First-principles data

orthorhombic MnMoW$_2$B$_4$ [Pmm2, orthorhombic] by r²SCAN -> E$_f$ -0.44 eV per atom
tetragonal CaSbO$_2$I [I4mm, tetragonal] by r²SCAN -> E$_f$ -1.98 eV per atom
6R-CaGe$_2$ [R$\bar{3}$m, rhombohedral] by r²SCAN -> E$_f$ -0.56 eV per atom
orthorhombic PbCl$_2$ by r2SCAN+rVV10 -> E$_f$ -1.45 eV per atom; vs expt.: formation enthalpy -359.1 kJ/mol (C23, 298 K)
LuYMg2Hg4 [P4/mmm] by r²SCAN -> E$_f$ -0.49 eV per atom
orthorhombic ZnAuCuPd [Pmmm, orthorhombic] by GGA-PBEsol -> E$_f$ -0.32 eV per atom
Tl2CdHfSe4 [C2/c] by r2SCAN+rVV10 -> E$_f$ -0.93 eV per atom
tetragonal BiNb$_2$ [P4/nmm, tetragonal] by r²SCAN -> E$_f$ -0.03 eV per atom
tetragonal LiF [P4$_2$/mnm, tetragonal] by r²SCAN -> E$_f$ -3.13 eV per atom; vs expt.: LiF (rock salt, Fm-3m): formation enthalpy -146 kcal/mol
B27 TiSi by r²SCAN -> E$_f$ -0.80 eV per atom; vs expt.: formation enthalpy -39.2 kcal/mol (298 K)
monoclinic AuLiSe$_2$ [C2/c, monoclinic] by r2SCAN+rVV10 -> E$_f$ -0.49 eV per atom
tetragonal In$_2$BaTl$_2$I$_6$ [I4/mmm, tetragonal] by r2SCAN+rVV10 -> E$_f$ -0.98 eV per atom
tetragonal OsReTiSb [P4/nmm, tetragonal] by r2SCAN+rVV10 -> E$_f$ -0.14 eV per atom
orthorhombic Ta$_3$Ag$_2$TeS$_6$ [Amm2, orthorhombic] by r²SCAN -> E$_f$ -0.93 eV per atom
orthorhombic VMgCuO$_4$ [Cmcm, orthorhombic] by r²SCAN -> E$_f$ -2.28 eV per atom
tetragonal Bi$_3$LaLi$_4$ [P4/mmm, tetragonal] by GGA-PBE -> E$_f$ -0.57 eV per atom
tetragonal NiZrH$_4$ [I4$_1$/a, tetragonal] by r2SCAN+rVV10 -> E$_f$ -0.25 eV per atom
CaNiPdP2 [I-4m2] by r²SCAN -> E$_f$ -0.88 eV per atom
cubic ZrCa$_6$O$_8$ [Fm$\bar{3}$m, cubic] by r²SCAN -> E$_f$ -3.33 eV per atom
tetragonal InHgMg [I4mm, tetragonal] by r²SCAN -> E$_f$ -0.13 eV per atom
tetragonal In$_3$ZnLa [I4mm, tetragonal] by r²SCAN -> E$_f$ -0.47 eV per atom
orthorhombic W$_3$La$_2$O$_{12}$ [Pbcn, orthorhombic] by r²SCAN -> E$_f$ -2.82 eV per atom; vs expt.: W3La2O12 (C2/c): formation enthalpy -4540 kJ/mol, or -2.768 eV/atom
hexagonal CuRaP [P6$_3$/mmc, hexagonal] by r2SCAN+rVV10 -> E$_f$ -0.76 eV per atom
MgGa2N2 [P63/mmc] by HSE -> E$_f$ -0.56 eV per atom